We ran DFT (r2SCAN) on Ga$_2$IrSr$_8$ [C2/m, No. 12] and found that its colour CIELAB (L*) is 77, its colour CIELAB (a*) is -1, its colour CIELAB (b*) is 1 and its colour CIELAB (C*) is 2.

When W$_4$YNa$_5$O$_{16}$ [I4$_1$/a, No. 88] is calculated with DFT (r2SCAN), the mean Bader charge (Na) is 0.90 e, the mean Bader charge (Y) is 2.34 e, the mean Bader charge (W) is 2.97 e and the mean Bader charge (O) is -1.17 e.